First-principles data

crystal, space group, case, functional, remark, result
In2SnS4, Cmcm, -, MACE-MPA-0 (machine-learned potential), -, bulk modulus 58 GPa
YLu2Au3, P4/mmm, -, DFT-r2SCAN, -, optical constant k at λ = 193 nm 1.918
Ta2ZnC, R-3m, -, DFT-HSE06, -, formation energy from the elements -0.48 eV atom⁻¹
Ag15P4S16Cl3, I-43d, +3% biaxial strain in the (110) plane, PET-OMAD-S (machine-learned potential), "doubtful: the cells may differ in a second way, such as a distortion that only some of them made, so their differences needn't come from the stated change", strain energy per atom 4.086 meV atom⁻¹; ⟨σ_∥⟩ (tension positive) 1.533 GPa
K3WO4F, P-43m, -, PET-OMat-S (machine-learned potential), without LO-TO splitting, highest optical phonon frequency at Γ 879 1/cm
In2Si2O7, P2_1/m, +1.5% strain applied along the [100] axis, DFT-r2SCAN, -, "strain energy per atom 1.089 meV atom⁻¹; σ (uniaxial, tension positive) 2.140 GPa"
La2Ni4Sb2CN, C2/m, -1.5% strain applied along the [010] axis, DFT-r2SCAN, -, a-axis length 12.05 angstrom; unit-cell parameter b 3.901 angstrom; cell length c 7.029 angstrom; ρ 7.859 g cm⁻³; average nearest-neighbor distance 2.136 angstrom; minimum first-shell distance around N 1.921 angstrom
Ba3Hf2S7, I4/mmm, -, SCAN+rVV10, -, calculated lowest direct bandgap 1.313 eV
FeCu2, Fmmm, +0.75% equibiaxial strain in (001), DFT-PBEsol, not the ground state, D(E) averaged from about 0.4 eV below to about 0.4 eV above E_F 1.278 states/eV per atom; maximum spin magnetic moment on a single atom 2.101 μB; strain energy per atom 0.659 meV atom⁻¹; ⟨σ_∥⟩ (tension positive) 0.975 GPa
Rb2SCl4Br2, I4/mmm, -, DFT-HSE06, -, formation energy from the elements -0.95 eV atom⁻¹
La3Rh2NiSn3, P-62m, -, MACE-MPA-0 (machine-learned potential), -, bulk modulus 85 GPa
IrCu5, R32, -0.75% equibiaxial strain in (10-10), PET-MAD-S 1.6 (machine-learned potential), -, strain energy per atom 1.233 meV atom⁻¹; ⟨σ_∥⟩ (tension positive) -2.135 GPa
TiPtTe4, P2/m, external pressure of 2 GPa, r²SCAN+D3(BJ), -, calculated band gap 0.00 eV
Sr2Au3AlGa4, P-4m2, -, SevenNet-l3i5 (machine-learned potential), -, cell volume per atom 21.8 Å3/atom
hcp Al, -, -0.8% strain applied along the [0001] axis, DFT-r2SCAN, "doubtful: the k-mesh, or the interpolation on it, may be too coarse", a-axis length 2.823 angstrom; average nearest-neighbor distance 2.817 angstrom; minimum first-shell distance around Al 2.817 angstrom; longest Al bond length in the first coordination shell 2.823 angstrom; mean strain normal to the load axis 0.078 %
Lu5BiS4, Immm, -, r²SCAN+SOC, -, D(E) averaged from about 0.2 eV below to about 0.2 eV above E_F 0.394 states/eV per atom
HfFeHg4, F-43m, -, DFT (LDA), -, D(E) averaged from about 0.2 eV below to about 0.2 eV above E_F 0.710 states/eV per atom; spin polarization ratio near the Fermi energy -11.86 %; maximum spin magnetic moment on a single atom 2.666 μB
Na2AgAuTe2, Pmmn, -, DFT-HSE06, -, calculated band gap 0.43 eV
MoNbS4, Pmmn, using the MoReS4 cell parameters, rVV10, -, D(E) averaged from about 0.4 eV below to about 0.4 eV above E_F 0.555 states/eV per atom; G_Hill 29.11 GPa; isotropic Young's modulus in the Voigt–Reuss–Hill (VRH) scheme 75.84 GPa; polycrystalline Poisson's ratio ν (Hill average) 0.302
W2Ir3Pt3, P-6m2, -, SevenNet-l3i5 (machine-learned potential), -, G_Hill 93.74 GPa; isotropic Young's modulus in the Voigt–Reuss–Hill (VRH) scheme 255.0 GPa; elastic constant C11 438.9 GPa; elastic constant C12 246.0 GPa; elastic constant C13 222.5 GPa; elastic constant C33 475.3 GPa
Ti3Au5, P4/mmm, -, BEEF-vdW, -, magnetic moment per atom 0.26 Bohr magnetons per atom
ordered Hf0.2Ti0.8N, Immm, -0.5% strain applied along the [010] axis, DFT-r2SCAN, -, "D(E) averaged from about 0.2 eV below to about 0.2 eV above E_F 0.402 states/eV per atom; strain energy per atom 0.460 meV atom⁻¹; σ (uniaxial, tension positive) -2.940 GPa"
Ca2RuTaO6, C2/m, -, PBEsol+DMFT, -, calculated band gap 0.44 eV
CrS2, C2/m, using the TiS2 cell parameters, DFT (LDA), -, magnetic moment per atom 0.68 Bohr magnetons per atom